Calculated properties

[r2SCAN+rVV10] (101) face of alpha-cristobalite SiO₂ carrying 4.9 hydroxyls per square nanometre as single silanols, Ir atom (in a molecule with no bond to the surface; bonded to 9 C) of intact adsorbed (1,3-cyclohexadiene)(methylcyclopentadienyl)iridium, 0.61 nm⁻² coverage: shortest Ir-C bond distance = 2.12 Å, longest Ir–C bond length = 2.28 Å, height above the topmost non-hydrogen atom of the adsorbate-free surface = 2.4 Å